Q: What does AMSET without the carriers' screening of phonons (r2SCAN's bands fitted to HSE06's, with spin-orbit coupling) give for TaNbO4 [C2/m]?
A: The share of polar phonons in the pure crystal's scattering of holes at 600 K is 79 %, the ratio of the best axis's peak power factor with holes at 600 K by AMSET to the worst axis's at that doping is 6.8, the peak power factor with holes at 600 K by AMSET along the best axis is 7.0 μW/(cm K²), the conductivity with 10¹⁹ holes per cm³ at 600 K by AMSET is 2 S/cm and the mobility with 10¹⁹ holes per cm³ at 600 K by AMSET is 1 cm²/(V s).

Q: What does r2SCAN give for a (112)-oriented KBa2LaF8 surface [I4/mmm]?
A: The surface energy is 0.35 J/m2.

Q: What does r2SCAN give for Mg3MoN4 [Pmn21]?
A: The lattice thermal conductivity along a at 300 K by the Boltzmann equation in r2SCAN is 40.97 W/(m K), the lattice thermal conductivity along b at 300 K by the Boltzmann equation in r2SCAN is 33.60 W/(m K), the lattice thermal conductivity along c at 300 K by the Boltzmann equation in r2SCAN is 42.95 W/(m K), the free path beyond which half of the heat is carried at 300 K by the Boltzmann equation in r2SCAN is 144.7 nm, the mean lattice thermal conductivity with one isotope of each element at 300 K by the Boltzmann equation in r2SCAN is 42.19 W/(m K) and the share of the heat-carrying phonons' scattering that is by four-phonon collisions at 300 K by the Boltzmann equation in r2SCAN is 2.5 %.

Task: estimate the r2SCAN result for Zr5Si2Bi [I4/mcm].
Answer: ratio of the second-greatest to the greatest of the three principal plasma energies 0.88, share of sunlight that a flat surface absorbs 49 %, transmittance of daylight through a film 200 nm thick 0.00 %, plasmonic quality −ε1/ε2 at 555 nm 0.00, reflectance at 555 nm 46 % and contrast of the reflectance between polarisations at 555 nm 2 points